Computed values

## tetragonal Nb$_2$MoCo intermetallic in No. 123, (110) facet, thickness t = 8.9 Å
SCAN+rVV10 results
remark: doubtful
electron work function: 4.70 eV

## tetragonal hafnium nickel silicide Hf$_2$NiSi$_2$ (100) in No. 127, thickness t = 12.3 Å
HISS results
remark: doubtful: it includes the strain energy of another functional's geometry
surface energy: 2.29 J m-2

## tetragonal niobium tungsten silicide NbW$_4$Si$_{10}$ in No. 139, As$_{Si}$ (site 3 of 5), 5% As doping
r²SCAN results
near-Fermi-level density of states (DOS, window half-width ≈ 0.4 eV): 0.173 states/eV per atom

## alpha-stannous oxide in No. 129, Sb$_{Sn}$, 25% Sb doping
vdW-DF-cx results
near-Fermi-level density of states (DOS, window half-width ≈ 0.4 eV): 0.231 states/eV per atom

## cubic copper(I) tetracyanoborate in No. 215
DD-r²SCANH results
theoretical width of the largest electronic gap close to E$_F$: 6.298 eV
theoretical HOMO-LUMO gap: 6.298 eV

## cubic radium thallium tantalum oxide Ra$_2$TlTaO$_6$ (110) in No. 225, thickness t = 12.0 Å
HSE results
average nearest-neighbor distance ⟨d$_{NN}$⟩: 2.174 Å
z$_{max}$ − z$_{min}$ of the slab's atomic positions: 11.46 Å
shortest interatomic distance: 1.824 Å

## orthorhombic strontium platinum nickel germanide Sr$_2$PtNi$_3$Ge$_4$ in No. 21, Zn$_{Ni}$ (4-fold site), 1/9 substitution
GGA-PBEsol results
near-Fermi-level density of states (DOS, window half-width ≈ 0.4 eV): 0.528 states/eV per atom

## cubic sodium silver titanium telluride NaAg$_3$TiTe$_4$ in No. 215, Mn$_{Ag}$, 1/12 substitution
GGA-PBEsol results
total spin moment per cell: 4 Bohr magnetons
largest atomic spin magnetic moment: 3.768 Bohr magnetons

## monoclinic Ti$_2$NbCo$_6$Pt$_3$ intermetallic in No. 6, Cu$_{Pt}$ (next to 8 Co, 2 Nb and 2 Ti), 1/6 substitution
r²SCAN results
unit-cell parameter a: 5.249 Å
b-axis lattice constant: 3.702 Å
unit cell dimension c: 8.321 Å
doped-site bond distance d$_{avg}$, averaged over the 12 nearest neighbours: 2.599 Å
relative change in volume per atom: 0.972 %

## rhombohedral potassium iodate in No. 146, N$_{O}$ (site 2 of 4), 1/24 substitution
r²SCAN results
unit-cell parameter a: 12.58 Å
unit cell dimension c: 7.812 Å
average distance from the dopant site to its nearest neighbor: 1.908 Å
relative change in volume per atom: 0.361 %

## tetragonal MgPt$_9$Al$_2$ intermetallic in No. 123, neutral Va$_{Al}$, supercell size: 48 atoms
HSE12s results
near-Fermi-level density of states (DOS, window half-width ≈ 0.4 eV): 0.560 states/eV per atom

## tetragonal GeIn$_2$STe$_2$ (100) in No. 107, thickness t = 8.4 Å
MS0 results
electron affinity (EA): 4.38 eV

## HfZr3S8 in R-3m, sheet, 3 layers
rev-vdW-DF2 results
electron affinity (EA): 5.64 eV

## orthorhombic lanthanum disulfide in No. 62
DD-r²SCANH results
theoretical width of the largest electronic gap close to E$_F$: 1.576 eV
theoretical HOMO-LUMO gap: 1.576 eV

## monoclinic MoS$_3$SeV in No. 6
BEEF-vdW results
theoretical VBM–CBM gap: 0.00 eV

## cubic stannic oxide (001) in No. 227, thickness t = 8.9 Å
GGA-PBEsol results
surface energy: 0.95 J m-2

## monoclinic Be$_2$Cu$_4$PS$_7$Sn$_2$ in No. 8, dopants on mutually distant sites
GGA-PBEsol results
theoretical HOMO-LUMO gap: 0.000 eV

## hexagonal SnTi$_3$, Pb$_{Sn}$, 1/6 substitution
r²SCAN-L results
near-Fermi-level density of states (DOS, window half-width ≈ 0.4 eV): 1.223 states/eV per atom

## trigonal barium calcium silver arsenide BaCaAg$_2$As$_2$ in No. 164
GGA-PBEsol results
K$_0$: 56 GPa

## tetragonal Ca$_2$MnPd$_9$ intermetallic in No. 123, neutral H$_{i}$, 24-atom supercell, referenced to the pure elements
PET-OMat-S (machine-learned potential) results
energy of formation: -0.58 eV

## tetragonal RbIn$_3$ intermetallic in No. 119
GGA-PBEsol results
ρ: 5.216 g/cm³
average nearest-neighbor distance ⟨d$_{NN}$⟩: 3.130 Å
unit-cell parameter a: 7.048 Å
unit cell dimension c: 16.53 Å
mean Rb–neighbor distance (16 nearest neighbors): 4.123 Å

## rhombohedral MnFe$_2$Ni$_2$ intermetallic in No. 166, Ru$_{Fe}$, 1/14 substitution
r²SCAN results
energy of substitution: 0.42 eV

## triclinic MnPtFe$_{10}$ intermetallic in No. 1
HSE12s results
remark: doubtful: this method may have relaxed the cell to another structure than the given one
near-Fermi-level density of states (DOS, window half-width ≈ 0.4 eV): 0.283 states/eV per atom
spin polarization ratio near the Fermi energy: -21.05 %
largest atomic spin magnetic moment: 4.273 Bohr magnetons

## t-zirconium oxide
HSE06+BSE results
RI at 589 nm (incl. excitons): 2.245
experiment: ZrO2 (tetragonal, P42/nmc): refractive index 2.05 (film, visible region, approximate)